With HSE06 ΔSCF on r2SCAN+rVV10 geometries, we obtain for a C atom (in CH3; bonded to 3 H, and to Si of the surface) of reacted GaMe (split into GaHO (with OH from the slab, with no bond to the surface) and CH3 (on Si)) on silanol-terminated SiO2 (α-cristobalite, (101) face) with 4.9 single ≡Si–OH sites per nm² (coverage 0.61 per nm²) (remark: not checked against measurements; other products may be lower) a core-level C 1s binding-energy shift (relative to C bonded to 3 H and Ga in gaseous GaMe) of 0.53 eV.